Compound & Space group & Case & Method & Remark & Defect formation energy [eV] \\
\hline
Sr2NiH5 & I4mm & neutral Sr monovacancy, pure-element reservoirs, 32-atom supercell & PET-OMat-S (machine-learned potential) & - & 1.6 \\
LaRhAsO & P4/nmm & neutral Rh vacancy, 32-atom cell, from the pure elements & optB88-vdW & doubtful: it includes the strain energy of another functional's geometry & 1.0 \\
RhPd12Ag3 & P4/mmm & neutral Pd monovacancy (site 3 of 5), pure-element reservoirs, 32-atom supercell & r²SCAN & - & 1.2 \\
La2PtZn3Ga4 & P-4m2 & neutral Zn interstitial, pure-element reservoirs, 30-atom supercell & GGA-PBEsol & - & 1.6 \\
ordered In0.2Al0.8Sb & I-4m2 & neutral Al interstitial, pure-element reservoirs, 30-atom supercell & optB88-vdW & doubtful: it includes the strain energy of another functional's geometry & 2.3 \\
MgZr3C2 & P63/mmc & neutral Ar interstitial, 36-atom cell, from the pure elements & r2SCAN+D3(BJ)-ATM & - & 3.4 \\
YSc2AlC & P4/mmm & neutral Al interstitial, pure-element reservoirs, 30-atom supercell & WC & doubtful: it includes the strain energy of another functional's geometry & 0.8 \\
Sc2Zr3Zn2 & R3m & neutral Zn monovacancy (next to 6 Sc, 3 Zn and 2 Zr), pure-element reservoirs, 28-atom supercell & PET-OMAD-S (machine-learned potential) & - & 1.7 \\
Ti2Ga5 & P4/mbm & neutral Ti-on-Ga antisite (site 1 of 2), 42-atom cell, Ga-rich & r²SCAN & - & 2.5 \\
LiSbS2 & R-3 & neutral interstitial Cu, pure-element reservoirs, 48-atom supercell & HSE & doubtful: it includes the strain energy of another functional's geometry & 0.5 \\
Ba3In2O4S2 & I4/mmm & neutral S vacancy, 33-atom cell, from the pure elements & N12 & doubtful: it includes the strain energy of another functional's geometry & 2.2 \\
Mg5Y & R32 & neutral Mg monovacancy (next to 9 Mg and 3 Y), in the magnesium-rich limit, using a cell of 24 atoms & HSE & doubtful: it includes the strain energy of another functional's geometry & 1.2 \\
AuCu7Sn8 & P2/m & neutral Cu monovacancy (site 4 of 5), pure-element reservoirs, 32-atom supercell & GGA-PBEsol & - & 0.5 \\
NiSiP2 & P-4m2 & neutral Ni monovacancy, pure-element reservoirs, 32-atom supercell & r2SCAN+rVV10 & - & 2.1 \\
Ge2PtS2Te2 & - & neutral Ge monovacancy in a sheet, pure-element reservoirs, 35-atom supercell & r²SCAN & - & 2.5 \\
CoNiCuAl2 & P3m1 & neutral Cu monovacancy, pure-element reservoirs, 30-atom supercell & r2SCAN-L & - & 1.7 \\